First-principles data

## bare Al(111) slab, O atom (in OH; bonded to H, and to 2 Al of the surface) of the adsorbed product of the step H2O → OH* + H* (H2O dissociates at a bond to H), adsorption density 0.91 nm⁻²
r²SCAN ΔSCF on r²SCAN+rVV10 geometries results
remark: not checked against measurements; the product may have lower forms
work-function-corrected O 1s binding energy shift vs. O with 2 bonded H neighbours in H2O vapour (Φ of the adsorbate-free surface added): -3.83 eV
O 1s binding-energy shift excluding final-state relaxation, with the pre-adsorption surface work function added (reference: O bonded to 2 H in gas-phase H2O): 1.03 eV
final-state (FS) term of the O 1s CLS (ref. O bound to 2 H in H2O gas, adsorbate-free surface WF added): -4.86 eV

## reaction Mo(PhMe)2* → Mo(PhMe)* + PhMe* on Mo(110) precovered with 9.1 NH per nm², cell cross-section 1.75 nm^2
harmonic transition-state theory on r²SCAN+rVV10//rev-vdW-DF2 results
remark: the same calculation in rev-vdW-DF2 missed its lab check on clean surfaces' barriers; the layer has a lower arrangement that the search missed; the path may rise further; only an estimate, as no saddle converged; may be too fast, as any rise to the separated fragments isn't counted
log₁₀ of the forward rate constant k_f (s⁻¹) at 200 °C: 5.7
log₁₀ of the forward rate constant k_f (s⁻¹) at 300 °C: 6.9
log₁₀ of the forward rate constant k_f (s⁻¹) at 400 °C: 7.7

## the reactant complex of the gas-phase ligand exchange ReF6 + Al(CH3)2Cl → ReClF5 + Al(CH3)2F, doublet
ωB97X-D3(BJ) results
ΔS(298 K, 1 bar) relative to separated reactants: -150.1 J/(mol K)
total Hirshfeld charge of the reactant 1 fragment: 0.23 e
N_α − N_β on the first reactant fragment: 1.00

## free-standing rutile (P42/mnm) TiO2(110) slab with 6 cation layers, 2×1 cell, bare, 1 Ce_Ti per 38 Å² cell, dopants in the second cation layer
one-shot HSE06 on r²SCAN+rVV10 orbitals and geometries results
remark: not checked against measurements
solution energy (taking up fluorite CeO2 and giving off rutile TiO2): 1.826 eV per Ce